Simulation summary

When the second transition state for hydrolysis of the In–P bond in the InP cluster model In(OH)₂(H₂O)-PH₂ in water (2 further explicit waters, in pure water, hydrolysis; at this point: In-P breaks) is calculated with ωB97M-V/SMD//B3LYP-D4, the In-P Wiberg bond order (bond to the leaving group) is 0.16.

When the second transition state in the aqueous cleavage of the In-P bond of In(OH)2(H2O)-PH2 (a cluster model of InP) by acid hydrolysis with H3O⁺ (1 further explicit water, etchant at 1 mol/L, hydrolysis; at this point: In-P breaks) is calculated with ωB97M-V/SMD//B3LYP-D4, the In-P Wiberg bond order (bond to the leaving group) is 0.12, the intrinsic atomic orbital charge on the central In is 1.61 e and the intrinsic atomic orbital charge on the leaving P is 0.07 e.